Simulation summary

1. LaBr2Cl (No. 11): r²SCAN+rVV10 electron mass (at 12° from the normal to the ab plane) 29 m_e, electron mass (at 12° from a) 37 m_e
2. NaTl2AgF6 (R3): r²SCAN electron mass (in the ab plane) 1.1 m_e, electron mass (along c) 1.6 m_e
3. C4H24B2MgN4 (P21212): r²SCAN+rVV10 electron mass (along a) 0.88 m_e, electron mass (along c) 1.0 m_e, electron mass (along b) 1.6 m_e
4. hafnium oxysulfate (No. 62): r²SCAN electron mass (along b) 0.45 m_e, electron mass (along c) 3.6 m_e, electron mass (along a) 5.3 m_e
5. silver cobalt oxide (No. 194): r²SCAN+U electron mass (in the ab plane) 0.72 m_e, electron mass (along c) 0.61 m_e
6. CsRb5Bi2 (No. 156): r²SCAN+rVV10 electron mass (in the ab plane) 0.15 m_e, electron mass (along c) 0.10 m_e
7. C32H30N6O6V2 (No. 2): r²SCAN+rVV10 electron mass (at 7° from [11−1]) 2.4 m_e, electron mass (at 16° from the normal to the bc plane) 13 m_e, electron mass (at 15° from [011]) 22 m_e
8. BaCuSi2As3 (No. 62): r²SCAN electron mass (along c) 0.23 m_e, electron mass (along b) 0.32 m_e, electron mass (along a) 0.54 m_e
9. Rb4GeO4 (No. 14): r²SCAN electron mass (at 6° from a) 0.43 m_e, electron mass (across that direction) 0.40 m_e
10. ScH2Cl3 (No. 194): r²SCAN+rVV10 electron mass (in the ab plane) 3.4 m_e, electron mass (along c) 0.62 m_e
11. CdGa4As4S (No. 160): r²SCAN electron mass (in the ab plane) 0.062 m_e, electron mass (along c) 0.078 m_e
12. CsMn2SnCl8 (No. 147): r²SCAN+U+rVV10 electron mass (in the ab plane) 1.0 m_e, electron mass (along c) 0.50 m_e
13. BiHgTeI (No. 156): r²SCAN+rVV10 electron mass (in the ab plane) 0.22 m_e, electron mass (along c) 0.64 m_e
14. Bi2SnS4 (No. 166): r²SCAN+rVV10 electron mass (in the ab plane) 0.18 m_e, electron mass (along c) 22 m_e
15. Na3Dy2(BO3)3 (No. 38): r²SCAN electron mass (along c) 0.50 m_e, electron mass (along a) 0.51 m_e, electron mass (along b) 0.64 m_e
16. germanium dioxide (No. 46): r²SCAN electron mass (along a) 0.46 m_e, electron mass (along c) 0.52 m_e, electron mass (along b) 0.60 m_e
17. MnIBr (No. 14): r²SCAN+U+rVV10 electron mass (along c) 0.92 m_e, electron mass (along b) 0.98 m_e
18. CsKPtS2 (No. 44): r²SCAN+rVV10 electron mass (along a) 0.51 m_e, electron mass (along b) 1.2 m_e, electron mass (along c) 7.6 m_e
19. Gd2MgCrO6 (No. 2): r²SCAN+U electron mass (along a) 1.4 m_e, electron mass (at 12° from the normal to the ab plane) 6.0 m_e, electron mass (at 24° from [01−1]) 40 m_e
20. GdCdTiSbO7 (No. 74): r²SCAN electron mass (along a) 1.9 m_e, electron mass (along b) 2.2 m_e, electron mass (along c) 2.6 m_e
21. Ca5TeSe4 (No. 87): r²SCAN+rVV10 electron mass (in the ab plane) 0.42 m_e, electron mass (along c) 0.36 m_e
22. Li2MnP2O7 (No. 14): r²SCAN+U electron mass (at 16° from the normal to the ab plane) 0.52 m_e, electron mass (along b) 0.53 m_e, electron mass (at 16° from a) 0.56 m_e
23. C15H12FN3O2 (No. 2): r²SCAN+rVV10 electron mass (along b) 1.9 m_e, electron mass (at 11° from [101]) 47 m_e
24. Zn3AsI2Cl (Pm): r²SCAN+rVV10 electron mass (at 15° from the normal to the ab plane) 0.26 m_e, electron mass (across that direction) 0.22 m_e
25. RbAgHfS3 (No. 11): r²SCAN electron mass (along b) 0.38 m_e, electron mass (at 9° from a) 1.7 m_e, electron mass (at 9° from the normal to the ab plane) 7.9 m_e
26. Tl3Sc2PuSe6 (C2/m): r²SCAN+rVV10 electron mass (along a) 6.9 m_e, electron mass (along b) 16 m_e
27. Tl2PbRuF8 (P2/m): r²SCAN electron mass (along c) 16 m_e
28. C13H12HgN8 (No. 2): r²SCAN+rVV10 electron mass (at 15° from [01−1]) 3.6 m_e, electron mass (at 18° from a) 21 m_e, electron mass (at 21° from [1−1−1]) 35 m_e
29. SrTbCuTe3 (No. 63): r²SCAN+rVV10 electron mass (along a) 0.28 m_e, electron mass (along c) 0.93 m_e, electron mass (along b) 0.94 m_e
30. Nb2Rh2InSb (No. 122): r²SCAN electron mass (in the ab plane) 0.27 m_e, electron mass (along c) 0.55 m_e
31. Rb2La2IrO7 (No. 167): r²SCAN electron mass (in the ab plane) 7.1 m_e
32. Al17O21N3 (P1): r²SCAN electron mass (at 21° from c) 0.39 m_e, electron mass (at 35° from the normal to the ac plane) 0.40 m_e, electron mass (at 29° from the normal to the bc plane) 0.41 m_e